{"compound": "monoclinic In3Te2S2", "space_group": "#12", "method": "N12", "remark": "doubtful: it includes the strain energy of another functional's geometry", "E_form [eV/atom]": -0.29}
{"compound": "tetragonal SrCu2O2", "space_group": "#141", "system": "+2.25% uniaxial strain along [110]", "method": "PBEsol", "volume [Å³/atom]": 14.5}
{"compound": "Be5Fe", "space_group": "F-43m", "system": "-3% uniaxial strain along [001]", "method": "TM", "volume [Å³/atom]": 7.9}
{"compound": "Tl3SeO3F3", "space_group": "R3m", "method": "SevenNet-0 (machine-learned potential)", "lowest ω_opt(Γ) (< 0 if imaginary) [cm⁻¹]": -65.85}
{"compound": "tetragonal MgPd5Hg2", "space_group": "#139", "method": "HSE06", "volume [Å³/atom]": 16.4}
{"compound": "orthorhombic La2YBiO4Te2", "space_group": "#38", "method": "SevenNet-l3i5 (machine-learned potential)", "volume [Å³/atom]": 21.5}
{"compound": "orthorhombic MoS3", "space_group": "#62", "system": "+2.4% biaxial strain in the (001) plane", "method": "non-SCC DFTB+LJ (tight binding)", "remark": "doubtful", "electron effective mass [m_0]": 2.58}
{"compound": "trigonal CaZnTeSO8", "space_group": "#156", "method": "LDA", "remark": "doubtful: it includes the strain energy of another functional's geometry", "E_form [eV/atom]": -1.77}